An In atom (bonded to 3 Cl, and to 3 Cu of the surface) of intact adsorbed InCl3 on adsorbate-free Cu(111) (coverage = 1.14/nm2) was studied in r2SCAN+rVV10 (remark: at best metastable, as a reacted form is lower), where its bond length In-Cl equals 2.50 Å, its shortest bond length In-Cu (to the surface) equals 2.63 Å, its longest bond length In-Cu (to the surface) equals 2.64 Å and its height above the adsorbate-free surface's top heavy atom equals 2.1 Å.
Within r2SCAN, substitutional As on the N site in beta-N4Si3 (Wyckoff 6h N site, charge state -2, off-centre As) is found to have a distance from As to Si (the 2 nearest Si among the neighbors of As and of its starting site) of 2.20 Å, a stretching force constant between As and Si (the 2 nearest Si among the neighbors of As and of its starting site) of 14.4 eV/Å², a distance from As to Si (the 3rd nearest Si among the neighbors of As and of its starting site) of 2.23 Å and a stretching force constant between As and Si (the 3rd nearest Si among the neighbors of As and of its starting site) of 12.0 eV/Å².
Within HSE06 (relaxed in HSE06), amorphous indium scandium oxide (In:Sc = 5:1 in atomic ratio) with interstitial hydrogen (averaged across sites, EF at the CBM, relative to half the H2 energy) (remark: a learned potential made the glass; not checked against measurements) is found to have a formation energy (charge +1) of -0.81 eV and a formation energy (charge -1, counting only the hydride at -1) of 1.13 eV.
Within r2SCAN+rVV10//rev-vdW-DF2, Co(CO)4 on Co/Si-terminated CoSi(100) with 3.4 preadsorbed CO per nm² (supercell area of 1.17 nm²) (remark: the same calculation in rev-vdW-DF2 missed its lab check on clean surfaces; it may split as it lands; the slab's lower magnetic state isn't used) is found to have an adsorption energy (negative if bound) of -2.94 eV.
Within HISS, oxygen interstitial near the heterointerface of an amorphous HfO2 film on amorphous In2O3 (located 0.3 Å inside the amorphous HfO2 layer from interface 2, coordinated by 1 Hf + 2 O at charge +2 and by 3 Hf at charge -2, Fermi level set to the amorphous In2O3 VBM, chemical potential from the O2 molecule) (remark: one site in one model; not converged with the cell's size; its depth differs with its charge; not checked against measurements) is found to have a formation energy (charge -1) of 3.13 eV.
Within RPBE on r2SCAN geometries, substitutional Sn on the W site in trigonal CW2 in P-31m (remark: not checked against measurements) is found to have a solution energy (against bulk Sn and bulk W) of 3.39 eV.
The reaction Al* + F* + Hhfac(g) → Al(hfac)* + HF(g) at a top Al atom (originally bonded to 6 F) on 6-fold site of α-AlF3(01-12) (1.92 nm² supercell) was studied in rev-vdW-DF2//r2SCAN+rVV10 (remark: not checked against measurements), where its reaction energy of the ligand's uptake equals -0.86 eV.
Within r2SCAN, the 15 O atoms (those within 4 Å of the defect) at an O vacancy holding one H (charge -1; as H on metal; the missing O was bonded to 4 In; nearest metals In at 1.6 Å, In at 2.0 Å, In at 2.3 Å, In at 2.7 Å and In at 3.8 Å) in amorphous In-Ga-Zn-O (In:Ga:Zn = 4:1:1) (remark: not checked against measurements; a learned potential made the glass; it may ionize in a larger cell; metals trap two of the electrons, and in HSE06 such forms are almost never as stable as charge +1; without the cell's charged background, about 0.2 eV higher per unit of positive charge) is found to have a mean initial-state O 1s binding-energy shift (relative to the same atoms without the defect) of -0.07 eV.
Within transition-state theory with Eckart tunneling on PBE0-D3(BJ)//ωB97X-D3(BJ), the gas-phase reaction Hf(CH3O)(MeCp)2(CH3) + cyclo[NHSiH2NHSiH2] → Hf(NHSiH2NHSiH2(cyclo[C(CH3)CHCHCHCH]))(CH3O)(MeCp)(CH3) (second reactant: a molecular model of a silazane ring of two Si; surface modeled: silicon nitride) (remark: not checked against measurements; another of the model's groups binds in the highest saddle, which may lie too low; a structure keeps a stray imaginary mode; part of the path wasn't followed, so the barrier may be higher) is found to have a log10 of the rate constant in cm³ molecule⁻¹ s⁻¹ (100 °C, high-pressure limit) of -26.9, a log10 of the rate constant in cm³ molecule⁻¹ s⁻¹ (200 °C, high-pressure limit) of -24.7, a log10 of the rate constant in cm³ molecule⁻¹ s⁻¹ (300 °C, high-pressure limit) of -23.2 and a log10 of the rate constant in cm³ molecule⁻¹ s⁻¹ (400 °C, high-pressure limit) of -22.2.
Those unreacted O-H bonds that were held in place (16 per cell) around the step O-H* + Hf(OMe)4 → O-Hf(OMe)3* + MeOH on hydroxylated α-Al2O3(0001), with 15.3 bridging OH per nm² (1.4 nm² cell) was studied in finite-field PBEsol (remark: not checked against measurements; each bond is taken as a local mode), where its summed infrared intensity of their stretches (before the step, field normal to the surface) equals 89 km/mol.
The reaction Ga(C2H5)3(g) → Ga(C2H5)2* + C2H5* (dissociative adsorption) at the two atoms of one dimer (bare As and bare As) on bare InAs(001)-β2(2×4) (outermost-layer dimer, 2.96 nm² slab cell) was studied in rev-vdW-DF2//r2SCAN+rVV10 (remark: r2SCAN+rVV10 missed its lab check on barriers), where its activation barrier (from the adsorbed state) equals 1.06 eV, its transition-state energy (relative to the separated reactants) equals 0.26 eV, its reverse barrier equals 1.68 eV and its overall barrier (largest rise from any state to a later one) equals 1.06 eV.
Within ωB97X-V, the transition state of the gas-phase silylation Ni(tmeda)Cl2 + SiHCl3 → Ni(SiCl3)(tmeda)Cl + HCl (triplet path; tmeda: tetramethylethylenediamine) is found to have a Ni-Cl distance (breaking bond) of 2.65 Å, a Ni-Cl Mayer bond order (breaking bond) of 0.37, a H-Si distance (breaking bond) of 2.01 Å, a H-Si Mayer bond order (breaking bond) of 0.20, a Ni-Si distance (forming bond) of 2.53 Å and a Ni-Si Mayer bond order (forming bond) of 0.66.
A Ga atom (with a share of the trapped electrons; neighbours O at 1.85, 1.88 and 1.90 Å; nearest metal In at 2.62 Å; 2.1 Å from the defect) at an O vacancy holding one H (charge -1; as H on metal; the missing O was bonded to 1 In and 2 Ga; nearest metals In at 1.5 Å, Ga at 2.1 Å, Ga at 2.1 Å, In at 3.2 Å and Ga at 3.4 Å) in amorphous ternary oxide containing indium and gallium in a mole ratio of 2 to 1 was studied in LAK ΔSCF on r2SCAN geometries (remark: not checked against measurements; a learned potential made the glass; the structure isn't a minimum in HSE06; it may ionize in a larger cell; metals trap two of the electrons, and in HSE06 such forms are almost never as stable as charge +1; without the cell's charged background, about 0.2 eV higher per unit of positive charge), where its core-level Ga 2p binding-energy shift (relative to its element's mean in the defect-free film) equals -0.72 eV.
the aqueous equilibrium [Ru(C6H5N3)(H2O)5]³⁺ + C6H5N3 ⇌ [Ru(C6H5N3)2(H2O)4]³⁺ + H2O (ligand, in any protonation state: benzotriazole) was studied in r2SCAN-D4/SMD//B3LYP-D4 with 12 explicit outer waters (remark: the same calculation in ωB97M-V/SMD missed its lab check; the method's mean absolute error on like measurements is 2.9 log units; a structure keeps a stray imaginary mode), where its log10 of the binding constant at 25 °C equals 8.4.
Within harmonic transition-state theory on rev-vdW-DF2, the reaction (Cp)* → cyclo[CCHCHCHCH]* + H* on Ir(211) precovered with 5.5 O per nm² (supercell area of 1.09 nm²) (remark: this method missed its lab check on clean surfaces' barriers) is found to have a log10 of the forward rate constant in s⁻¹ (200 °C) of 4.0, a log10 of the forward rate constant in s⁻¹ (300 °C) of 5.7, a log10 of the forward rate constant in s⁻¹ (400 °C) of 6.9 and a log10 of the backward rate constant in s⁻¹ (300 °C, per site at unit coverages) of 6.2.
diffusion of the pair of substitutional S and a vacancy on Ni sites along the coincidence interface of NiAl(110) with Ru(0001) (domain matching at 8:15 surface unit cells, 30° twist, Ru carrying strains of -0.2% and -2.2%) was studied in PBEsol (remark: the same calculation in r2SCAN missed its lab check; an idealized interface), where its segregation energy from the same defect in bulk NiAl (negative if bound) equals -2.25 eV.
Within PBEsol on r2SCAN+rVV10 geometries, a shorted FeCAP made of (001)-oriented Pca21 Hf0.5Zr0.5O2 and Mo(110) electrodes (8 cation planes thick, ordered alloy, bcc Mo strained to fit the film, abrupt single-domain model, polarization counted from cubic fluorite, with 1/2 O removed and 1/2 N added for each outermost cation at its top interface, at the top electrode) (remark: the same calculation in r2SCAN+rVV10 missed its lab check; includes any change in the interface's bonding) is found to have a change in the electron barrier on polarization switching (pointing away from the electrode minus toward it) of 0.01 eV.
The etch step *AlF + *N + HF(g) + H2O(g) → *AlF-F + *N-H + H2O(g), where F is shared with Al (HF splitting its H-F bond over AlF and N, with H2O as the proton's relay) on F/H-terminated AlN(10-10) (one F per surface Al, one H per surface N) (cell area 0.93 nm²) was studied in RPBE//r2SCAN+rVV10 (remark: not checked against measurements), where its co-adsorption energy of both molecules before reaction (negative if bound) equals -0.52 eV, its reaction energy (from the separated reactants to the separated products) equals 2.15 eV, its reaction energy (from the separated reactants to the separated products, at the best site found) equals 0.70 eV and its reaction energy (from the separated reactants to the adsorbed products, before desorption) equals 2.02 eV.
Within r2SCAN+rVV10, the band of the antisymmetric Co-C stretch of CH bonded to two C and Co (one mode per cell) at the reacting site after the step CoCp(CO)2 → Co(C5H5)(CO)* + CO* on adsorbate-free Ru(0001) (1.0 nm² surface cell) (remark: such values missed their lab check in r2SCAN+rVV10; the product may have lower forms) is found to have a harmonic wavenumber of 372 cm-1 and a harmonic wavenumber with D in place of H of 356 cm-1.
Within RPBE, B-on-Si substitution at the tetragonal-WSi2(110)/3C-SiC(111) coincidence interface, Si-terminated on the SiC side (A = 0.71 nm² per solute, coincidence lattice of 4:9 surface meshes, azimuthal rotation 0.2°, SiC strained by -1.7% and -2.5%) (remark: not checked against measurements; an idealized interface, with no sites tried inside the SiC) is found to have a segregation energy from a substitutional site in bulk WSi2 (negative if bound) (most stable site) of 0.17 eV.
Within TASK, missing O atom near the interface of a HfSiO4 film on Si(001) (4.0 Å inside amorphous HfSiO4 from interface 1 between HfSiO4 and the upper (001) surface of Si, site with 2 Hf + 1 Si coordination) (remark: one site in one model; one charge is only metastable; includes a wider rearrangement of the stack; a nearby site is lower; a lower state of another sort isn't counted; the defect moves or rebonds away from this site; not converged with the cell's size; a lower structure may be missing; the same calculation in HSE06 missed its lab check) is found to have a transition level above valence band of Si (+2/+1) of -0.07 eV.
Within HSE06-D3(BJ)//r2SCAN+rVV10, the etch step (*Si)SiCl3 + HCl(g) → *SiH + SiCl4(g) (HCl breaking the last Si-Si back bond; once the site has reacted with 2 HCl) on Si0.5Ge0.5(100)-(2×1):Cl (one Cl per dimer atom) (initial-state bond distances at the Si site: 2.04, 2.04 and 2.04 Å to Cl, 2.38 Å to another Si, with the 2.38 Å bond breaking, surface cell of 1.22 nm²) (remark: not checked against measurements; includes the strain of a crowded layer; may include the relief of strain in an etched pit; one random arrangement of the alloy) is found to have a reaction energy (from the separated reactants to the separated products) of -1.01 eV, a reaction energy (from the separated reactants to the adsorbed products, before desorption) of -1.54 eV and a desorption energy of the gaseous product of 0.53 eV.
An N dangling bond (backed by three Ga) with S in place of the N (charge +1; spin moment 1 μB; 0.6 Å into the GaN from the interface at the N face (000-1) of GaN; nearest its centre are S at 0.0 Å, Ga at 2.2 Å and Ga at 2.3 Å) in a stack of Al2SiO5 on (0001) GaN was studied in PBEsol on HSE06 geometries (remark: atoms' shifts narrowly missed their lab check; one small model of the interface; its carriers may lie in a trap of the stack's own), where its initial-state Al 2p binding-energy shift caused by the defect (one atom 3.4 Å from the defect's centre, the higher in value of 2 sorts there) equals 0.43 eV and its initial-state N 1s binding-energy shift caused by the defect (one atom 3.5 Å from the defect's centre) equals 0.36 eV.
A Mg–Ge defect pair (Mg(Si)–Ge(Si)) in alpha-quartz O2Si in P3_221 (charge -1, spin 1/2, about C1 symmetry, nucleus: Si with 4 O at 1.61 to 1.62 Å, 5.78 Å from the atom with the most spin) was studied in DD-PBE0 on HSE06 geometries (remark: HSE06, which gave the structure, may spread the hole too far), where its net spin on the atom (in its Voronoi cell) equals 0.000 electrons.